Calculated properties

Within r²SCAN+D3(BJ), La3YO4Br2I2 [I4mm] is found to have a volume of 23.5 Å³/atom.

Ga5BN6 [P3m1] was studied in AM05, where its mean electron effective mass equals 0.22 m_e.

TiW3 [P2/m] was studied in optB88-vdW, where its density of states within about 0.2 eV of the Fermi level equals 0.930 states/eV per atom and its mean Fermi velocity equals 3.974 10⁵ m/s.

Within PBEsol+U, BiFeB2O6 [R-3] (on the lattice of YFeB2O6) is found to have a largest spin moment on one atom of 4.338 μB.